* PtCu2 in I4/mmm, neutral Pt-on-Cu antisite, 27-atom cell, Pt-rich: DFT (PBEsol) formation energy -0.10 eV
* LaPd2Sb2 in P4/nmm, neutral Sb-on-Pd antisite (4-fold site), 30-atom cell, from the pure elements: PET-MAD-S 1.6 (machine-learned potential) formation energy 2.27 eV
* calcite CaCO3 in R-3c, neutral Li interstitial, 40-atom cell, from the pure elements: MACE-MPA-0 (machine-learned potential) formation energy -0.18 eV
* rhombohedral ordered Sc0.75Al0.25N in No. 166, neutral Sc-site vacancy (site 1 of 2), 32-atom host supercell, chemical potentials taken from the elemental phases: DFT (PBEsol) (remark: doubtful) formation energy 9.79 eV
* hexagonal HfB2, neutral Hf-site vacancy, in the hafnium-rich limit, using a cell of 24 atoms: DFT (PBEsol) formation energy 5.81 eV
* rhombohedral Sc4Y2O9 in No. 146, neutral Sc-on-Y antisite (7-fold site), 60-atom host supercell, chemical potentials taken from the elemental phases: MACE-MPA-0 (machine-learned potential) formation energy 0.23 eV
* trigonal TaSiC2 in No. 156, neutral Si-site vacancy (site 4 of 4), 48-atom host supercell, chemical potentials taken from the elemental phases: DFT (PBE) (remark: doubtful: it includes the strain energy of another functional's geometry) formation energy 6.96 eV
* monoclinic Sc4In3N7 in No. 12, neutral Sc-site vacancy (site 1 of 2), 42-atom host supercell, chemical potentials taken from the elemental phases: DFT (PBE) (remark: doubtful: it includes the strain energy of another functional's geometry) formation energy 9.05 eV
* ε-Ti2N in P42/mnm, neutral O interstitial, 24-atom cell, Ti-rich: MACE-MPA-0 (machine-learned potential) formation energy -3.36 eV
* Ba2TiNbO6 in P4/mmm, neutral H interstitial, 30-atom cell, from the pure elements: MACE-MPA-0 (machine-learned potential) formation energy 0.92 eV
* trigonal ordered HfTa0.5Nb0.5N2 in No. 156, neutral Ta-on-Nb antisite, 32-atom host supercell, chemical potentials taken from the elemental phases: PET-OMat-S (machine-learned potential) formation energy -0.09 eV
* SnSiO4 in C2221, neutral Si vacancy, 24-atom cell, from the pure elements: PET-OMat-S (machine-learned potential) formation energy 14.17 eV